Simulation summary

Q: What does rev-vdW-DF2 give for cyclo[CH2CHCHCHCHCH] adsorbed on Ru(10-11)?
A: The sum of net atomic Bader charges over the adsorbate is -0.40 e, the work-function difference between the surface with and without the adsorbate, one adsorbate per 0.93 nm² is -0.95 eV and the ω_max of the adsorbate (harmonic) is 3082 cm⁻¹.